Mg2Sb2SeS3I2 (Cm) was studied in HSE06 (remark: doubtful: it includes the strain energy of another functional's geometry), where its energy of mixing from MgSbSe2I and MgSbS2I in the C2/m structure equals 2.223 meV/atom.